DFT results

Formula  System  Functional  Remark  Isotropic ¹⁷O hyperfine coupling [MHz]  Principal ¹⁷O hyperfine value (smallest in size) [MHz]  Principal ¹⁷O hyperfine value (middle in size) [MHz]  Principal ¹⁷O hyperfine value (largest in size) [MHz]
amorphous mixed oxide of indium, gallium and zinc in the atomic proportions 2:1:1  O atom (neighbours Zn at 2.01 Å (which has 4 O), In at 2.16 Å (5 O), In at 2.23 Å (5 O), In at 2.31 Å (6 O); 2.75 Å from the defect) at an O vacancy with one H 2.3 Å away (charge 0; as H on metal; the missing O was bonded to 4 In; the metals nearest to the vacant site are In at 1.9 Å, In at 2.3 Å, In at 2.6 Å, In at 2.8 Å and In at 3.5 Å)  HSE06 on r²SCAN geometries  not checked against measurements; a learned potential made the glass; this form is never the stable one in HSE06  -38.9  -32.8  -33.8  -50.0
amorphous gallium zinc oxide with an atomic Ga:Zn ratio of 1:2  O atom (neighbours Ga at 1.90 Å (which has 4 O), Zn at 2.04 Å (4 O), Ga at 2.08 Å (5 O), Zn at 2.09 Å (3 O); 2.98 Å from the defect) at an O vacancy holding one H (charge 0; as H on metal; the missing O was bonded to 4 Zn; nearest metals Zn at 1.5 Å, Zn at 1.6 Å, Zn at 1.8 Å, Zn at 2.4 Å and Zn at 3.5 Å)  DFT-r2SCAN  not checked against measurements; a learned potential made the glass; this form is never the stable one in HSE06  -52.5  -43.5  -43.5  -70.6
amorphous mixed oxide of indium, gallium and zinc in the atomic proportions 1:3:6  O atom (neighbours Zn at 1.85 Å (which has 3 O), Zn at 1.98 Å (5 O), In at 2.17 Å (4 O); 2.78 Å from the defect) at an O vacancy holding one H (charge 0; as H on metal; the missing O was bonded to 1 In, 1 Ga and 2 Zn; nearest metals Ga at 1.9 Å, Zn at 2.0 Å, Zn at 2.3 Å, In at 2.8 Å and Ga at 3.6 Å)  LAK on r²SCAN geometries  not checked against measurements; a learned potential made the glass; it may ionize in a larger cell; this form is never the stable one in HSE06  -71.2  -61.4  -61.6  -90.8
amorphous In-Ga oxide (In:Ga = 1:5)  O atom (neighbours Ga at 1.78 Å (which has 3 O), In at 2.05 Å (5 O), In at 2.14 Å (6 O); 3.09 Å from the defect) at an O vacancy (charge +1; the missing O was bonded to 3 Ga; nearest metals Ga at 1.9 Å, Ga at 2.0 Å, Ga at 2.4 Å, Ga at 2.9 Å and In at 3.7 Å)  HSE06 on r²SCAN geometries  not checked against measurements; a learned potential made the glass; this form is never the stable one in HSE06  -25.0  -16.6  -16.9  -41.5
amorphous In-Ga-Zn oxide (In:Ga:Zn = 3:1:1)  O atom (neighbours Ga at 1.90 Å (which has 5 O), Ga at 1.90 Å (4 O), In at 2.09 Å (4 O); 4.33 Å from the defect) at an O vacancy holding one H (charge 0; as H on metal; the missing O was bonded to 1 In and 3 Zn; nearest metals Zn at 2.0 Å, Zn at 2.0 Å, In at 2.2 Å, Zn at 2.8 Å and In at 3.0 Å)  DFT-r2SCAN  not checked against measurements; a learned potential made the glass; it may ionize in a larger cell; this form is never the stable one in HSE06  -71.4  -63.8  -64.1  -86.2
amorphous Ga2O3  O atom (neighbours Ga at 1.87 Å (which has 4 O), Ga at 1.88 Å (5 O), Ga at 1.99 Å (4 O); 2.6 Å from the defect) at an O vacancy holding one H (charge 0; as H on metal; the missing O was bonded to 3 Ga; nearest metals Ga at 1.5 Å, Ga at 1.7 Å, Ga at 2.7 Å, Ga at 2.8 Å and Ga at 3.4 Å)  DFT-r2SCAN  not checked against measurements; a learned potential made the glass; this form is never the stable one in HSE06  -72.1  -64.4  -64.5  -87.4
amorphous In-Zn oxide (In:Zn = 1:2)  O atom (neighbours Zn at 1.91 Å (which has 4 O), Zn at 2.00 Å (4 O), In at 2.15 Å (5 O), In at 2.27 Å (4 O); 2.49 Å from the defect) at an O vacancy with one H 3.9 Å away (charge 0; as H on metal; the missing O was bonded to 1 In and 3 Zn; the metals nearest to the vacant site are In at 1.9 Å, Zn at 1.9 Å, In at 2.4 Å, In at 2.6 Å and Zn at 3.2 Å)  LAK on r²SCAN geometries  not checked against measurements; a learned potential made the glass; it may ionize in a larger cell; this form is never the stable one in HSE06  -66.1  -53.0  -53.6  -91.7
amorphous In-Ga-Zn oxide (In:Ga:Zn = 1:3:2)  O atom (neighbours Ga at 1.84 Å (which has 3 O), Ga at 1.88 Å (4 O), Zn at 2.02 Å (4 O); 3.26 Å from the defect) at an O vacancy with one H 3.9 Å away (charge 0; as H on metal; the missing O was bonded to 2 Ga and 1 Zn; the metals nearest to the vacant site are Zn at 1.4 Å, Ga at 1.9 Å, Ga at 2.3 Å, Zn at 3.1 Å and Zn at 3.7 Å)  LAK on r²SCAN geometries  not checked against measurements; a learned potential made the glass; this form is never the stable one in HSE06  -36.8  -26.0  -26.5  -57.8
amorphous In-Ga-Zn oxide (In:Ga:Zn = 1:4:1)  O atom (neighbours Ga at 1.83 Å (which has 4 O), Ga at 1.84 Å (3 O), In at 2.15 Å (5 O); 2.96 Å from the defect) at an O vacancy holding one H (charge 0; as H on metal; the missing O was bonded to 1 In and 2 Ga; nearest metals Ga at 1.7 Å, Ga at 1.9 Å, In at 2.4 Å, Ga at 3.4 Å and Zn at 3.5 Å)  LAK on r²SCAN geometries  not checked against measurements; a learned potential made the glass; it may ionize in a larger cell; this form is never the stable one in HSE06  -68.4  -59.6  -60.1  -85.6
amorphous indium zinc oxide with an atomic In:Zn ratio of 1:5  O atom (neighbours Zn at 1.81 Å (which has 3 O), Zn at 1.91 Å (4 O), Zn at 1.95 Å (4 O); 3.3 Å from the defect) at an O vacancy with one H 2.0 Å away (charge 0; as H on metal; the missing O was bonded to 4 Zn; the metals nearest to the vacant site are Zn at 1.9 Å, Zn at 1.9 Å, Zn at 2.3 Å, Zn at 2.4 Å and Zn at 3.4 Å)  HSE06 on r²SCAN geometries  not checked against measurements; a learned potential made the glass; it may ionize in a larger cell; this form is never the stable one in HSE06  -21.5  -16.6  -16.8  -31.0
amorphous InGaZnO4 of low density (5.24 g/cm³)  O atom (neighbours Ga at 1.84 Å (which has 4 O), Zn at 1.94 Å (4 O), In at 2.05 Å (3 O); 3.66 Å from the defect) at an O vacancy holding one H (charge 0; as H on metal; the missing O was bonded to 2 In and 2 Zn; nearest metals Zn at 1.8 Å, Zn at 2.0 Å, Ga at 3.3 Å, In at 3.3 Å and In at 3.4 Å)  DFT-r2SCAN  not checked against measurements; a learned potential made the glass; it may ionize in a larger cell; this form is never the stable one in HSE06  -77.0  -61.0  -61.0  -109
amorphous gallium zinc oxide with an atomic Ga:Zn ratio of 2:1  O atom (neighbours Ga at 1.98 Å (which has 4 O), Zn at 2.03 Å (4 O), Zn at 2.09 Å (4 O), Zn at 2.09 Å (4 O); 2.44 Å from the defect) at an O vacancy holding two H (charge +1; as H2; the missing O was bonded to 2 Ga and 2 Zn; nearest metals Ga at 2.2 Å, Ga at 2.3 Å, Zn at 2.3 Å, Zn at 2.4 Å and Zn at 3.4 Å)  DFT-r2SCAN  not checked against measurements; a learned potential made the glass; this form is never the stable one in HSE06  -59.9  -50.9  -50.9  -77.8